Simulation summary

Within DFT-r2SCAN, Pt3HgCd2 intermetallic in Cmmm, no. 65 is found to have an incompressibility of 160 GPa.

Within r²SCAN+U, GeVO4 in P-42_1m, no. 113 is found to have an incompressibility of 257 GPa.

CsMg(BF4)3 in R-3 was studied in DFT-r2SCAN, where its incompressibility equals 11 GPa.

barium rhodium silicide (BaRh2Si2) in I4/mmm, no. 139 was studied in DFT-r2SCAN, where its incompressibility equals 77 GPa.